Calculated properties

Formula, Space group, Case, Theory, Remark, Result
monoclinic Ti5Zn2Ga5, #12, "Ta dopant on a Ti site (Ta_Ti) (next to 6 Ga, 2 Ti and 4 Zn), 6.67% Ta", HSE06, -, density of states N(E) averaged over approximately EF ± 0.4 eV 0.390 states/eV per atom
tetragonal Ti2CrIr, #123, "Ag dopant on an Ir site (Ag_Ir), 1 in 8", vdW-DF2, doubtful: the result may owe much to the strain of another method's geometry, density of states N(E) averaged over approximately EF ± 0.4 eV 0.978 states/eV per atom; degree of spin polarisation around EF -10.73 %; net magnetic moment of the simulation cell (spin only) 1.833 μ_B; largest single-site spin moment (m_max) 0.317 μ_B
monoclinic Hf2Ta2Se7Te, #6, "neutral Ta vacancy (V_Ta) (site 2 of 2), 24-atom cell", r2SCAN-L, -, density of states N(E) averaged over approximately EF ± 0.4 eV 0.320 states/eV per atom
orthorhombic CaNi3Ag2, #65, -, PBEsol, -, density of states N(E) averaged over approximately EF ± 0.4 eV 1.072 states/eV per atom
hexagonal Mn (manganese metal), #194, "neutral lattice vacancy (V_Mn) (site 2 of 2), 36-atom cell", r2SCAN, -, density of states N(E) averaged over approximately EF ± 0.4 eV 1.302 states/eV per atom
cubic MgIrRhAl, #216, -, LDA, -, density of states N(E) averaged over approximately EF ± 0.4 eV 0.326 states/eV per atom
tetragonal MgLa14Bi, #123, "neutral antisite Mg on the La sublattice (Mg_La) (site 5 of 5), 32-atom cell", LDA, "doubtful: the cells may differ in a second way, such as a distortion that only some of them made, so their differences needn't come from the stated change", density of states N(E) averaged over approximately EF ± 0.4 eV 1.285 states/eV per atom
BaFeO3, Pm-3m, -, r2SCAN, -, density of states N(E) averaged over approximately EF ± 0.4 eV 0.170 states/eV per atom; degree of spin polarisation around EF 21.54 %; largest single-site spin moment (m_max) 3.388 μ_B
orthorhombic Y2PtZn3, #25, "neutral Zn vacancy (V_Zn) (next to 1 Pt and 2 Zn), 24-atom cell", HSE06, -, density of states N(E) averaged over approximately EF ± 0.4 eV 0.542 states/eV per atom
triclinic Ni12P5, #2, "neutral antisite Ni on the P sublattice (Ni_P) (10-fold site), 34-atom cell", r2SCAN, -, density of states N(E) averaged over approximately EF ± 0.4 eV 0.628 states/eV per atom
hexagonal ScAuIn, #189, "neutral Au vacancy (V_Au) (next to 3 In and 6 Sc), 27-atom cell", PBEsol, -, density of states N(E) averaged over approximately EF ± 0.4 eV 0.471 states/eV per atom
LuAgSn, P-62m, "Au substituting for Ag, 11.1% Au", r2SCAN+SOC, -, density of states N(E) averaged over approximately EF ± 0.4 eV 0.159 states/eV per atom